Simulation summary

Task: estimate the r2SCAN result for tetragonal Sc-Co-In compound Sc$_{3}$CoIn$_{2}$ [#123].
Answer: log-log slope of magnetic moment versus volume 0.83 and bulk modulus 80.5 GPa

Q: What does r2SCAN give for TmCs3F6 [P-1]?
A: The electron effective mass along an axis tilted 18 degrees from [11$\bar{1}$] is 0.45 m0, the electron effective mass along an axis tilted 22 degrees from [1$\bar{1}$0] is 0.48 m0 and the conduction-band effective mass at 15° from the c axis is 0.56 m0.

Q: What does r2SCAN give for rhombohedral Sc-Co-Ni compound Sc$_{2}$CoNi$_{3}$ [#166]?
A: The mean atomic volume is 13.5 A^3/atom.

Task: estimate the r2SCAN result for Ni2AuAl3 [P4/mmm].
Answer: mean atomic volume 13.2 A^3/atom

Q: What does r2SCAN+rVV10 give for PtSc7Br12 [R-3]?
A: The NN Pt–Sc separation is 2.54 angstrom and the NN Sc–Br separation is 2.72 angstrom.

Q: What does r2SCAN+rVV10 give for monoclinic Na$_{3}$AmI$_{6}$ (sodium americium iodide) [#5]?
A: The unsigned on-site spin magnetic moment (Am, w/ SOC) is 5.85 μB.

Task: estimate the r2SCAN result for SrY3Zn4 [P4/mmm].
Answer: Im ε$_{inter}$ at ħω = 3 eV 12 and Im ε$_{inter}$ at ħω = 5 eV 4.6

Q: What does r2SCAN+rVV10 give for triclinic C$_{3}$H$_{11}$ClNOP [#2]?
A: The electron effective mass along an axis tilted 18 degrees from [101] is 0.53 m0, the m$_{n}$* at 23° to the bc-plane normal is 0.69 m0 and the conduction-band effective mass at 16° to the b direction is 0.99 m0.